First-principles data

According to DFT (r2SCAN), orthorhombic PdNa2Se2 (Cmc2_1, No. 36) (remark: signs depend on the cell's orientation) has an electro-optic coefficient r51 of -4.07 pm/V, an electro-optic coefficient r33 of 1.81 pm/V, an electro-optic coefficient r13 of -1.76 pm/V, an electro-optic coefficient r42 of 0.81 pm/V and an electro-optic coefficient r23 of -0.33 pm/V.

At the r2SCAN and r2SCAN+rVV10 level, monoclinic SrAs2O4 (C2, No. 5) (remark: signs depend on the cell's orientation) shows an electro-optic coefficient r22 of -4.34 pm/V, an electro-optic coefficient r32 of 1.37 pm/V, an electro-optic coefficient r12 of 0.84 pm/V, an electro-optic coefficient r61 of 0.24 pm/V, an electro-optic coefficient r52 of -0.24 pm/V and an electro-optic coefficient r43 of 0.22 pm/V.

At the r2SCAN and r2SCAN+rVV10 level, triclinic LiC5H3O4N2·H2O (P1, No. 1) (remark: signs depend on the cell's orientation) shows an electro-optic coefficient r22 of 1.11 pm/V, an electro-optic coefficient r13 of -1.10 pm/V, an electro-optic coefficient r31 of 1.03 pm/V, an electro-optic coefficient r33 of -0.62 pm/V, an electro-optic coefficient r23 of -0.51 pm/V and an electro-optic coefficient r21 of 0.50 pm/V.

According to DFT (r2SCAN), hexagonal Ba2NO6H3 (P-62m, No. 189) (remark: signs depend on the cell's orientation) has an electro-optic coefficient r11 of -0.43 pm/V.

According to DFT (r2SCAN), monoclinic ZrBaGe2O7 (C2, No. 5) (remark: signs depend on the cell's orientation) has an electro-optic coefficient r61 of 0.30 pm/V and an electro-optic coefficient r63 of 0.28 pm/V.

According to DFT (r2SCAN), Zn(OH)2 (P212121) (remark: signs depend on the cell's orientation) has an electro-optic coefficient r63 of 0.64 pm/V, an electro-optic coefficient r52 of 0.57 pm/V and an electro-optic coefficient r41 of 0.48 pm/V.

At the DFT (r2SCAN) level, trigonal RbGeIO6 (P312, No. 149) (remark: signs depend on the cell's orientation) shows an electro-optic coefficient r22 of 0.54 pm/V and an electro-optic coefficient r41 of 0.07 pm/V.

According to DFT (r2SCAN), tetragonal Ni4TiZr2Sb4 (I-42m, No. 121) (remark: signs depend on the cell's orientation) has an electro-optic coefficient r41 of 0.80 pm/V and an electro-optic coefficient r63 of 0.75 pm/V.